DFT results

Calculations on TaSiC2 (P3m1) with DFT (PBEsol) yield a formation energy of 0.05 eV per atom.
Calculations on ZrSr2GeO6 (Fm-3m) (at 5 GPa) with DFT (PBEsol) (remark: doubtful) yield a calculated smallest direct gap of 4.344 eV.
Calculations on scandium orthoaluminate (Cm) (uniaxial strain ∥ [001]: -2.4%) with DFT (PBE) yield a calculated band gap of 4.00 eV.
Calculations on CuLaC2O6 (R-3) with PBE+U+D3 (remark: doubtful) yield a mean electron effective mass of 2.35 electron masses.